Simulation summary

Task: estimate the r2SCAN meta-GGA result for Ca3Rh2Si4 (C2/m).
Answer: Fermi-level density of states 0.40 per eV per atom

Q: What does r2SCAN meta-GGA give for AgAu2Cu2 (P4/mbm)?
A: The Fermi-level density of states is 0.30 per eV per atom.

Q: What does r2SCAN meta-GGA give for CInSc2 (P63/mmc)?
A: The Fermi-level density of states is 0.26 per eV per atom.

Task: estimate the r2SCAN meta-GGA result for Sr5RhAg (P21/m).
Answer: Fermi-level density of states 0.53 per eV per atom

Task: estimate the r2SCAN meta-GGA result for Sc3NiC4 (Immm).
Answer: Fermi-level density of states 0.21 per eV per atom

Q: What does r2SCAN meta-GGA give for Au3Ca4Ga (Pmm2)?
A: The Fermi-level density of states is 0.64 per eV per atom.

Q: What does r2SCAN meta-GGA give for cubic perovskite CsF3Yb (Pm-3m)?
A: The Fermi-level density of states is 0.28 per eV per atom.

Task: estimate the r2SCAN meta-GGA result for Sc2FeAl3 (P63/mmc).
Answer: Fermi-level density of states 0.69 per eV per atom

Task: estimate the r2SCAN meta-GGA result for Mn11TiZr (Cm).
Answer: Fermi-level density of states 0.47 per eV per atom

Task: estimate the r2SCAN meta-GGA result for Au4InSb2Sn (I4/mmm).
Answer: Fermi-level density of states 0.40 per eV per atom

Task: estimate the r2SCAN meta-GGA result for Ga2La3Rh (Pnma).
Answer: Fermi-level density of states 0.79 per eV per atom

Task: estimate the r2SCAN meta-GGA result for LiMg5Sc2 (I4/mmm).
Answer: Fermi-level density of states 0.68 per eV per atom

Q: What does r2SCAN meta-GGA give for Ga7Mg3Rh2 (C2/c)?
A: The Fermi-level density of states is 0.30 per eV per atom.

Task: estimate the r2SCAN meta-GGA result for C4Nb3Ti (Cmmm).
Answer: Fermi-level density of states 0.36 per eV per atom

Task: estimate the r2SCAN meta-GGA result for Au6NiZn12 (R-3m).
Answer: Fermi-level density of states 0.27 per eV per atom

Task: estimate the r2SCAN meta-GGA result for VFePd4 (Pmmm).
Answer: Fermi-level density of states 0.67 per eV per atom

Q: What does r2SCAN meta-GGA give for AsNiSr (I41md)?
A: The Fermi-level density of states is 0.59 per eV per atom.

Task: estimate the r2SCAN meta-GGA result for V2Rh2Au (P4/mbm).
Answer: Fermi-level density of states 0.77 per eV per atom

Task: estimate the r2SCAN meta-GGA result for CaNi4GeP2 (P4/mmm).
Answer: Fermi-level density of states 0.55 per eV per atom

Task: estimate the r2SCAN meta-GGA result for CaGaInSc (P4mm).
Answer: Fermi-level density of states 0.49 per eV per atom

Task: estimate the r2SCAN meta-GGA result for Sc4MgIr3 (R-3m).
Answer: Fermi-level density of states 0.32 per eV per atom

Q: What does r2SCAN meta-GGA give for TiOsGe (Ima2)?
A: The Fermi-level density of states is 0.27 per eV per atom.

Task: estimate the r2SCAN meta-GGA result for Ge2OsSc (Pbam).
Answer: Fermi-level density of states 0.36 per eV per atom

Task: estimate the r2SCAN meta-GGA result for Al6CoPd3 (P3m1).
Answer: Fermi-level density of states 0.31 per eV per atom

Task: estimate the r2SCAN meta-GGA result for AuHf2Rh (P4/mmm).
Answer: Fermi-level density of states 0.77 per eV per atom

Task: estimate the r2SCAN meta-GGA result for Zr2Pt2Bi (P4/mbm).
Answer: Fermi-level density of states 0.54 per eV per atom

Task: estimate the r2SCAN meta-GGA result for Ca2In3Si2 (C2/m).
Answer: Fermi-level density of states 0.33 per eV per atom

Q: What does r2SCAN+U give for Ce3LiNa4O8 (R-3m)?
A: The Fermi-level density of states is 0.51 per eV per atom.

Task: estimate the r2SCAN meta-GGA result for GaSnY (I41md).
Answer: Fermi-level density of states 0.41 per eV per atom

Task: estimate the r2SCAN meta-GGA result for Pd5Sb (Cmmm).
Answer: Fermi-level density of states 0.54 per eV per atom

Task: estimate the r2SCAN meta-GGA result for NiIrGe2 (P21/m).
Answer: Fermi-level density of states 0.21 per eV per atom

Task: estimate the r2SCAN meta-GGA result for LaNi2Si4Y (Amm2).
Answer: Fermi-level density of states 0.36 per eV per atom